MoOBr adsorbed on tetragonal MoSi2(110) with mixed Mo/Si termination was studied in r²SCAN+rVV10//rev-vdW-DF2 (remark: the same calculation in rev-vdW-DF2 missed its lab check on binding energies), where its ΔG_ads (harmonic approximation, 200 °C, 10 Pa) equals -3.93 eV, its ΔG_ads (harmonic approximation, 300 °C, 10 Pa) equals -3.63 eV and its ΔG_ads (harmonic approximation, 400 °C, 10 Pa) equals -3.33 eV.

An unsupported nanowire of diameter 0.59 nm with its axis along [110], made of TaN (Fm-3m, no. 225) (8 atoms/cell, cell formula Ta4N4, 300 K, I ∥ wire axis) was studied in PBEsol on rescaled r²SCAN geometries (remark: not checked against measurements), where its ballistic conductance equals 2.02 G₀, its ballistic conductance per unit area equals 0.578 ×10¹⁵ S/m², its ballistic conductance per unit area normalised by its bulk value equals 0.347, its conductivity normalised by its bulk value at the same constant τ equals 0.199 and its ballistic conductance fraction max(G↑, G↓)/(G↑ + G↓) equals 50 %.

A Zn atom (bonded to 4 O; 3.74 Å from the defect) at interstitial H (charge +1; as a hydroxyl; nearest metals Ga at 2.4 Å, Ga at 2.5 Å, Zn at 2.8 Å, In at 3.4 Å and Zn at 3.5 Å) in amorphous In-Ga-Zn-O (In:Ga:Zn = 1:3:6) was studied in LAK on r²SCAN geometries (remark: such values missed their lab check; a learned potential made the glass), where its ⁶⁷Zn quadrupolar coupling constant C_Q equals -19.1 MHz.

A Ti dopant on a Mg site in MgO (charge 0, spin 1, about C2h symmetry, nucleus: O with 5 Mg at 2.03 to 2.10 Å and 1 Ti at 2.19 Å, 2.19 Å from the atom with the most spin, mean of 2 alike) was studied in DFT-HSE06, where its ¹⁷O A_iso equals 1.19 MHz, its uniaxial hyperfine constant b of the oxygen-17 nucleus (A∥ = a + 2b) equals 1.63 MHz, its eQV_zz/h at the ¹⁷O nucleus equals -0.22 MHz, its asymmetry parameter of the electric-field-gradient (EFG) tensor equals 0.46, its ∫(ρ↑ − ρ↓) dV over the atom's Voronoi cell equals 0.054 electrons and its spin-up minus spin-down p occupation in the atom's PAW sphere equals 0.014 electrons.

Within DFT-r2SCAN, an As dopant on an O site in baddeleyite (ZrO2) (threefold-coordinated O site, charge state +5, As relaxed off-site into an interstitial–vacancy-like configuration) is found to have a d(As–Zr) for the 2nd closest Zr neighboring As or its starting site of 3.00 Å, an As–Zr bond-stretching force constant k (2nd closest Zr among the neighbours of As and of its original site) of 5.8 eV/Å², an arsenic–zirconium separation (3rd closest Zr atom neighbouring As or its initial position) of 3.21 Å, a stretching constant k(As–Zr) for the 3rd nearest Zr among atoms neighboring As or its starting site of 3.1 eV/Å², a d(As–O) for the 6th closest O atom among the neighbours of As and of its initial site of 3.22 Å and a longitudinal spring constant between arsenic and its 6th nearest oxygen atom among the neighbors of its relaxed and initial positions of -0.6 eV/Å².

A C atom (in C2H5; bonded to 2 H and C, and to Si of the surface; one of 3 alike) of reacted AlEt3 (split into Al (on N) and 3 × C2H5 (on Si)) on bare β-Si3N4(0001) (coverage 0.67 per nm²) was studied in r²SCAN+rVV10 (remark: the surface is metastable, as it has a lower form; other products may be lower), where its bond distance R(C–H) equals 1.10 Å, its C–C bond length equals 1.53 Å, its distance from adsorbate C to the bonded surface Si atom equals 1.88 Å and its vertical position with respect to the top non-H surface atom prior to adsorption equals 1.5 Å.

An O atom (bonded to 1 Ga and 2 Zn; 3.20 Å from the defect) at an O vacancy holding one H (charge +1; as H on metal; the missing O was bonded to 1 Ga and 2 Zn; nearest metals Ga at 1.9 Å, Zn at 1.9 Å, Zn at 2.5 Å, Ga at 3.3 Å and Zn at 3.4 Å) in amorphous In-Ga-Zn-O (In:Ga:Zn = 1:1:2) was studied in HSE06 on r²SCAN geometries (remark: such values missed their lab check; a learned potential made the glass), where its C_Q(¹⁷O) equals 4.88 MHz.

Within HSE06 on r²SCAN geometries, a Ga atom (bonded to 4 O; 1.58 Å from the defect) at an O vacancy (charge +2; the missing O was bonded to 2 In, 1 Ga and 1 Zn; nearest metals Ga at 1.6 Å, Zn at 2.1 Å, In at 2.6 Å, In at 2.8 Å and Zn at 3.4 Å) in amorphous In-Ga-Zn-O (In:Ga:Zn = 2:1:2) (remark: such values missed their lab check; a learned potential made the glass) is found to have a nuclear quadrupole coupling constant C_Q of ⁷¹Ga of 26.0 MHz.